First-principles data

We ran r²SCAN+U+rVV10 on monoclinic V₂AtBr₅ (space group C2, no. 5) and found that its me* is 16.00 mₑ.
We ran r²SCAN+U on SrCoWO6 (space group C2) and found that its me* is 16.00 mₑ.
When orthorhombic TiSnO₄ (space group Cmmm, no. 65) is calculated with r2SCAN meta-GGA, the me* is 0.79 mₑ.
We ran r²SCAN+rVV10 on C2H10GaN (space group C2/c) and found that its me* is 1.00 mₑ.
When rhombohedral GaNb₄Te₈ (space group R3m, no. 160) is calculated with r²SCAN+rVV10, the me* is 1.10 mₑ.
We ran r²SCAN+rVV10 on triclinic RbSb₂S₄ (space group P1̄, no. 2) and found that its me* is 0.55 mₑ.
When orthorhombic Tl₂ScIO₈ (space group Cmmm, no. 65) is calculated with r2SCAN meta-GGA, the me* is 0.29 mₑ.
We ran r²SCAN+rVV10 on Rb2PdP2 (space group Cmcm) and found that its me* is 1.20 mₑ.
We ran r²SCAN+U+rVV10 on Tl2In2CrCl6 (space group C2/m) and found that its me* is 6.80 mₑ.
We ran r²SCAN+rVV10 on triclinic CuTaPS₅ (space group P1̄, no. 2) and found that its me* is 1.40 mₑ.
We ran r²SCAN+rVV10 on triclinic C₂₀H₁₄Cl₂N₂ (space group P1̄, no. 2) and found that its me* is 9.20 mₑ.
When tetragonal BaCuCm₂O₅ (space group P4/mbm, no. 127) is calculated with r2SCAN meta-GGA, the me* is 4.20 mₑ.
When rhombohedral Na₄ScIn₃S₈ (space group R3̄m, no. 166) is calculated with r2SCAN meta-GGA, the me* is 0.50 mₑ.
We ran r²SCAN+rVV10 on Sc2Se3 (space group P-3m1) and found that its me* is 0.62 mₑ.
When Sr2GdPaO6 (space group Fm-3m) is calculated with r2SCAN meta-GGA, the me* is 0.66 mₑ.
We ran r²SCAN+rVV10 on monoclinic HgNF (space group P2₁/c, no. 14) and found that its me* is 0.74 mₑ.
When monoclinic Tl₂Ag₂TeS₄ (space group C2/m, no. 12) is calculated with r2SCAN meta-GGA, the me* is 0.24 mₑ.
When Pt(NH3)2Cl2 (space group P-1) is calculated with r²SCAN+rVV10, the me* is 1.80 mₑ.
We ran r²SCAN+U on Cs2Li2NiF6 (space group C2/m) and found that its me* is 10.00 mₑ.
When crocoite (PbCrO₄) is calculated with r2SCAN meta-GGA, the me* is 1.10 mₑ.
We ran r2SCAN meta-GGA on alluaudite-like Na₃In₂(PO₄)₃ and found that its me* is 0.48 mₑ.
When monoclinic BaIn₂F₈ (space group C2/m, no. 12) is calculated with r2SCAN meta-GGA, the me* is 0.49 mₑ.
When tetragonal Cs₂Mg₂InCl₇ (space group I4/mmm, no. 139) is calculated with r²SCAN+rVV10, the me* is 0.82 mₑ.
When Na2V3SeS6 (space group Amm2) is calculated with r2SCAN meta-GGA, the me* is 0.64 mₑ.
When trigonal Sr₃P₂ (space group P3̄m1, no. 164) is calculated with r²SCAN+rVV10, the me* is 0.51 mₑ.
We ran r²SCAN+U on triclinic VOF₂ (space group P1, no. 1) and found that its me* is 11.00 mₑ.
We ran r²SCAN+rVV10 on monoclinic BiIn₂AlS₆ (space group C2/c, no. 15) and found that its me* is 0.53 mₑ.
We ran r²SCAN+rVV10 on triclinic C₁₆H₁₆N₂O₂S (space group P1̄, no. 2) and found that its me* is 7.10 mₑ.
We ran r²SCAN+U on triclinic Li₂AlVO₄ (space group P1̄, no. 2) and found that its me* is 16.00 mₑ.
We ran r2SCAN meta-GGA on orthorhombic BiMg₂VO₆ (space group Pnma, no. 62) and found that its me* is 2.60 mₑ.
We ran r²SCAN+rVV10 on CaCeAc2P4 (space group P2/m) and found that its me* is 0.55 mₑ.
We ran r²SCAN+rVV10 on SF6 (space group C2/m) and found that its me* is 1.20 mₑ.